Simulation summary

- Cd1 Mg1 S1 Te1 (R3m): PBE volume 29.5 Å³ per atom
- α-cesium fluorosulfinate, -1% biaxial strain in the (001) plane: PET-OMat-S (machine-learned potential) volume 23.7 Å³ per atom